Simulation summary

Calculations on NbAsO₅ (P4/nmm, No. 129) with HSE06@PBE yield a calculated VBM–CBM gap of 5.38 eV.

With GW (G0W0 from PBE), we obtain for strontium titanium oxide (SrTiO₃) (R3m, No. 160) (on the lattice of BaTiO3) a calculated VBM–CBM gap of 4.20 eV. In experiments on SrTiO3 (perovskite), the band gap is 3.2 eV (n-type anode, band-gap light photon energy).